Calculated properties

When the decomposition of surface-bound CH3CHCH2 to surface-bound CH2CHCH2 and H on Rh(111) with 9.9 coadsorbed CO per nm² (1.01 nm² of surface per periodic cell) is calculated with RPBE//rev-vdW-DF2 (remark: any barrier to entering the layer is left out), the energy of the transition state relative to the gas-phase reactant is 2.08 eV.
We ran r²SCAN + one-dimensional multiphonon theory with HSE06 coupling on rhodium at the zinc position in ZnO (net spin moment: 1 μB for charge +2, 2 μB for charge +1) (remark: such values missed their lab check badly, and real capture can be far faster) and found that its direct multiphonon capture cross-section at 300 K (hole capture at charge +1) is 1.3e-19 cm².
When a C atom (in C4H13N2Si; bonded to 3 H and N; one of 4 alike) of the adsorbed product of the step O-H* + SiH(NMe2)3 → O-SiH(NMe2)2* + HNMe2 on a-SiO2 with OH coverage of 4.1 nm⁻² (coverage = 0.69/nm2) is calculated with r²SCAN on r²SCAN+rVV10 geometries (remark: one small patch, and a learned potential made the glass; the surface is metastable, as it has a lower form; the product may have lower forms), the Bader charge of C (ground state) is 0.37 e, the Bader charge of C (with the core hole, counting its charge) is -0.76 e, the adsorbate's gain of Bader electrons with the core hole (which overstates the charge transfer) is 0.06 and the range of the initial-state C 1s shifts over the like atoms (highest less lowest) is 0.43 eV.
When the Cl_O defect in a-In-Ga-Zn-O with a cation ratio of In:Ga:Zn = 10:1:1 (at an O site originally bonded to In at 2.08 Å, Zn at 2.09 Å, In at 2.11 Å, In at 2.52 Å, Fermi level at the conduction band minimum, against ½Cl2 and ½O2) is calculated with HSE06 (remark: a learned potential made the glass; not checked against measurements; one site in one model; may include the glass's own relaxation), the formation energy (charge +1) is 0.80 eV.